{"formula": "TiMo3Sn2", "sg": "P3m1, trigonal", "xc": "r²SCAN", "remark": "the magnetic order is undecided", "maximum local moment m_max [Bohr magnetons]": 0.76, "magnetic polarization J [T]": 0.02, "abs(P(EF)) [%]": 3, "energy change from FM to the most stable non-FM ordering [meV per magnetic atom]": 0.0}
{"formula": "Mn2Pd", "sg": "I4/mmm", "xc": "r²SCAN", "theoretical band gap Eg [eV]": 0.00}
{"formula": "Cu6Sn", "sg": "P21/m, monoclinic", "xc": "r²SCAN", "calculated density [g/cc]": 8.89, "energy above the convex hull of competing phases [meV atom⁻¹]": 24, "cohesion energy [eV atom⁻¹]": 3.78, "density of states at the Fermi level [per eV per atom]": 0.28}
{"formula": "Ti2TaS5", "sg": "P-3m1, trigonal", "xc": "r2SCAN+rVV10", "volume per atom [Å3/atom]": 18.1}